BaSrTi2O6 [P4mm, tetragonal] (biaxial ε∥ = +3%, (001) plane) was studied in DFT-PBEsol, where its cell volume per atom equals 12.7 Å³ per atom.